Calculated properties

## Ni<sub>2</sub>HfSi<sub>2</sub> (I4/mmm), (100)-oriented surface, 5.6 Å thin film
revPBE results
surface energy γ: 2.23 J/m2

## MoSeTe (Pmn2<sub>1</sub>), two-dimensional structure, 1-layer slab
rVV10 results
energy of cleavage: 0.39 J/m2

## calcium carbodiimide (R-3m), (11-20)-oriented surface, 5.6 Å thin film
PBE results
mean nearest-neighbour (NN) spacing: 1.515 Å
slab thickness d between the centres of the outermost atoms: 3.585 Å
shortest interatomic distance: 1.232 Å

## CsI3 (Pnma), (001) surface, 10.1 Å film
PBE results
E<sub>vac</sub> − E<sub>CBM</sub>: 3.98 eV

## delta-SnAu, (10-10)-oriented surface, 15.3 Å thin film
PBEsol results
N(E) within ~0.2 eV of E<sub>F</sub>: 0.438 states/eV per atom

## Al<sub>4</sub>MoTi (C2/m), (001)-oriented surface, 6.0 Å thin film
r2SCAN results
work function Φ: 4.19 eV

## zinc-blende InSb (F-43m), (110) surface, 6.9 Å film
r2SCAN results
mean nearest-neighbour (NN) spacing: 2.836 Å
slab thickness d between the centres of the outermost atoms: 5.180 Å
shortest interatomic distance: 2.823 Å

## GeSi5N8 (I-4), neutral N interstitial, 28-atom cell, from the pure elements
PET-OMat-S (machine-learned potential) results
defect formation energy: 4.22 eV